Q: What does r2SCAN give for a CeHfO4(010) slab [No. 15]?
A: The adsorption energy of whole H2O in the try's functional is -0.99 eV.